Formula; System; Functional; IP [eV]
BiS₃Sb; ultrathin sheet; DFT (PBE); 5.95
S₈Sn₃Zr; ultrathin sheet, +0.75% uniaxial strain in its plane, at right angles to a shortest lattice vector; r2SCAN meta-GGA; 6.95